Computed values

Crystal & Symmetry & Case & expt. & Theory & Remark & Result \\
\hline
Nb10Ga6C & P-31m & - & - & DFT-PBEsol & - & N(E) within ~0.4 eV of E$_F$ 0.578 states/eV per atom \\
HgZn$_2$S$_2$Se & No. 156 & - & - & hybrid DFT (HSE06) & - & average volume per atom 23.0 Å^3/atom \\
monoclinic InVO$_4$ & No. 12 & Ga substitutional on In (Ga$_{\mathrm{In}}$) (site 2 of 2), 1 in every 4 substituted & - & DD-r²SCANH & - & theoretical largest energy gap near the Fermi level 5.789 eV; theoretical energy gap between occupied and unoccupied states 5.789 eV \\
PdBi2MnO6 & R3 & Fe substituting for Mn, 1 in 4 & - & DFT-PBEsol & not the ground state; doubtful & net magnetic moment of the simulation cell (spin only) 5.011 Bohr magnetons \\
Co$_{11}$Cu$_3$ & No. 187 & - & - & MS-PBEl & - & N(E) within ~0.4 eV of E$_F$ 0.734 states/eV per atom; spin polarization near the Fermi level -58.89 %; largest local spin magnetic moment μ$_{spin}$ 1.796 Bohr magnetons \\
In$_3$GaPAs$_3$ (11-20) & No. 156 & film thickness 10.5 Å & - & hybrid DFT (HSE06) & - & theoretical minimum direct band gap 1.616 eV \\
Ca3MgO12 & C2 & - & - & hybrid DFT (HSE06) & - & mean Ca–neighbor distance (12 nearest neighbors) 2.629 Å; mean Mg–neighbor distance (12 nearest neighbors) 2.498 Å \\
thortveitite-type Zn$_2$V$_2$O$_7$ & - & - & - & DFT-PBEsol & - & mean Zn–neighbor distance (6 nearest neighbors) 2.113 Å \\
HfZrTa2Se8 & C2/m & sheet, 2 layers & - & rVV10 & - & N(E) within ~0.2 eV of E$_F$ 0.403 states/eV per atom \\
NbN & No. 189 & neutral Nb vacancy (VNb) (3-fold site), 36-site supercell & - & hybrid DFT (HSE06) & - & N(E) within ~0.4 eV of E$_F$ 0.177 states/eV per atom \\
CoPtNi2Al2 & P4mm & (110) surface, 8.0 Å film & - & DFT-PBEsol & - & γ$_{surf}$ 1.95 J/m² \\
ScHf5C6 & C2/m & V substituting for Hf (site 1 of 3), 1 in 20 & - & DFT (r2SCAN) & - & N(E) within ~0.4 eV of E$_F$ 0.199 states/eV per atom \\
TaGeSb (100) & No. 129 & film thickness 7.4 Å & - & HISS+SOC & - & work function 4.55 eV \\
Ga$_6$Al$_2$As$_7$Sb & No. 25 & neutral Al vacancy (VAl), 32-atom cell, μ$_i$ = μ$_i$(pure element) & - & PET-OMat-S (machine-learned potential) & - & ΔE$_f$ 3.29 eV \\
zinc-blende SiGe & No. 216 & - & Si0.5Ge0.5 (alloy, amorphous): optical gap 1.43 eV (film, hydrogenated a-Si,Ge:H, about 50 at.% Ge, magnetron sputtered, Tauc plot) & SOGGA & - & theoretical largest energy gap near the Fermi level 0.405 eV; theoretical energy gap between occupied and unoccupied states 0.405 eV \\
Nb$_2$VMo (110) & No. 225 & film thickness 11.2 Å & - & GAM & - & N(E) within ~0.2 eV of E$_F$ 1.261 states/eV per atom \\